Fe2Co3PdNi2 (No. 25) | EAM (force field) | lowest ω_opt(Γ) (< 0 if imaginary): 124.3 cm-1
NiCu2Al (No. 10) | PET-OMat-S (machine-learned potential) | lowest ω_opt(Γ) (< 0 if imaginary): 95.28 cm-1
EuSrO2 (No. 10), +3.6% uniaxial strain along [001] | DFT (PBE) | magnetic moment per atom: 1.75 μB/atom
PtPd4RuSi3 (No. 6) | DFT (PBEsol) | theoretical density: 10.56 g cm⁻³ | ⟨dNN⟩: 2.413 Å | a: 6.164 Å | lattice parameter b: 3.626 Å | lattice parameter c: 6.172 Å | conventional unit cell angle β: 113.3 degrees